First-principles data

## reaction NbBr5* + H* → NbBr4* + HBr* on Si-terminated NbSi2(10-12) precovered with 9.8 H per nm², 1.53 nm² cell
rev-vdW-DF2 results
remark: the barrier may be too high, as the path starts above the reactants' lowest state; the saddle has no imaginary mode on a rigid slab; the layer rearranges into a higher form than its reference, and a lower one may exist
Nb–Br distance in the transition state, breaking bond: 2.96 Å
d_TS(Br-H), forming bond: 1.47 Å
q_ads(TS), net Bader charge: -0.24 e
E_ZPE(TS) − E_ZPE(IS): -0.03 eV